ScPtAl (P-62m) by r2SCAN => rms group velocity of electrons at the Fermi energy 4.29 10⁵ m/s, plasma energy along the a direction 3.57 eV, plasma frequency ω_p along b 3.57 eV, plasma frequency for light polarized along c 5.66 eV
orthorhombic Bi2Hf46O94(O2) (Imm2, #44) by r2SCAN => ΔH_f -3.62 eV per atom
monoclinic lutetium indium nitride (Lu3InN4) (P2/c, #13) by HSE06 => calculated E_g 2.22 eV
orthorhombic sodium copper selenide (NaCuSe) (Pnma, #62) by r2SCAN => optical dielectric constant calculated with r2SCAN 4.75
V3Ni10Si (C2/m) by r2SCANh => average volume per atom 10.8 Å3/atom
orthorhombic CsZr12Si12Te7Se5I (Amm2, #38) by r2SCAN+rVV10 => average volume per atom 22.3 Å3/atom
cubic actinium gallium aluminum oxide (Ac2GaAlO6) (Fm-3m, #225) by HSE06 => calculated E_g (direct) 5.57 eV
ScTaMnFeSi2 (Pmc21) by r2SCAN => maximum on-site magnetic moment 2.93 μ_B, μ_0M_s 0.62 T, Fermi-level spin polarization magnitude 42 %, energy by which FM order is favored over the best competing order 13 meV per magnetic atom
In2Mo5O10 (P-1) by r2SCAN => ρ 5.92 g/cc, energy above the convex hull of competing phases 97 meV atom⁻¹, E_coh per atom 5.38 eV per atom, DOS(E_F) 0.12 per eV per atom
tetragonal calcium copper zinc oxide (Ca7Cu8ZnO16) (P4mm, #99), (101)-oriented surface by r2SCAN (remark: perhaps lowered by a distortion) => surface energy γ 1.04 J/m²
Sb2O4(SO4) (P-1) by HSE06 => total magnetic moment per atom 0.00 μB per atom
trigonal magnesium beryllium zinc phosphide (Mg2BeZn3P4) (P-3m1, #164), (10-10)-oriented surface by r2SCAN => surface energy γ 0.72 J/m²
monoclinic niobium tungsten selenide (Nb3WSe8) (Cm, #8) by r2SCAN+rVV10 => sliding energy barrier 1.74 meV Å⁻², sliding energy barrier (higher value if there are two interlayer gaps) 1.74 meV Å⁻²
tetragonal MgAl6SiAs8 (P-42_1m, #113), (111)-oriented surface by r2SCAN (remark: may be polar) => surface energy γ 0.98 J/m²
Y5Pt7Se2 (I4/mmm) by r2SCAN => compression modulus 112 GPa
CaFe2Ni3 (P6/mmm) by PBEsol => ΔH_f 0.00 eV per atom